Q: What does DFT (r2SCAN) give for Au<sub>Ru</sub> in Ni<sub>2</sub>RuW in I-4m2, #119 (1 out of 8)?
A: The unit-cell parameter a is 3.696 Å, the unit cell dimension c is 7.404 Å, the average distance from the dopant site to its 12 nearest neighbors is 2.650 Å and the ΔV<sub>atom</sub>/V<sub>atom</sub> is 0.710 %.

Q: What does MACE-MPA-0 (machine-learned potential) give for a (001)-oriented surface of Bi<sub>5</sub>Sn<sub>2</sub>Sr<sub>4</sub> in P2/m, #10 (9.9 Å slab)?
A: The surface energy γ is 0.38 J/m².